First-principles data

## C_O near the a-SiO2/a-InGaZnO4 interface (model 2), at a depth of 1.7 Å in amorphous SiO2 from interface 1
HSE06 results
remark: one site in one model; shallow levels aren't counted; includes a wider rearrangement of the stack; a more oxidized form may be more stable
stable defect charge at E_F − E_V = 0, with E_V that of a-InGaZnO4: 4 e